{"compound": "HfCp2Cl2 adsorbed on amorphous Si3N4 with 4.3 NH2 and 4.3 NH per nm²", "system": "coverage 0.86 × 10¹⁴ cm⁻², molecular state", "method": "r²SCAN+rVV10", "remark": "not checked against measurements; one small patch, and a learned potential made the glass; the surface is metastable, as it has a lower form", "E_ads (negative for stable adsorption) [eV]": -0.95}
{"compound": "m-HfO2", "system": "sulfur-on-oxygen substitution, charge +1, spin 1/2, on the O site with 3 Hf at a mean 2.08 Å, about C1 symmetry, nucleus: O with 3 Hf at 2.06 to 2.23 Å and 1 S at 2.35 Å, 2.35 Å from the atom with the most spin", "method": "r²SCAN on HSE06 geometries", "remark": "this charge is never the stable one", "oxygen-17 quadrupole coupling constant (QCC) [MHz]": -3.01, "spin density integrated over the atom's Voronoi cell [electrons]": 0.263}
{"compound": "clean m-ZrO2(001)", "system": "etch step *Zr + *OH + HF(g) → *Zr-F + H2O(g) (HF turning OH into H2O; once the site has reacted with 1 HF), in-plane supercell area: 1.07 nm2", "method": "r²SCAN+rVV10", "remark": "not checked against measurements; a better way to the gas may need less; the surface is metastable, as it has a lower form", "desorption energy (E_des) of the gas-phase product [eV]": 1.82}
{"compound": "periodic (100) heterostructure of rutile-structured TiO2 and HfO2", "system": "3 and 3 cation planes in turn, stress-free, space group P2, the ideal rutile cell's axes, single domain at 0 K and fixed strain", "method": "r²SCAN+rVV10 with PBEsol's Born charges and ε∞", "remark": "this method missed its lab check; the cell is polar, so this may be a frozen ferroelectric's response; undoped rutile TiO2 comes out much too soft", "mean static relative permittivity": 39.4, "out-of-plane static relative permittivity": 36.6, "static εr (E ∥ a)": 36.6, "static dielectric constant along b": 45.0, "static dielectric tensor component εcc": 36.7}